Computed values

Q: What does DFT-r2SCAN give for La6AlSn (P4/mmm)?
A: The fractional change in magnetic moment per fractional change in volume is 10.4 and the incompressibility K is 41.7 GPa.

Q: What does DFT-r2SCAN give for RbK2H3 (P-3m1)?
A: The r2SCAN gap without SOC is 3.63 eV.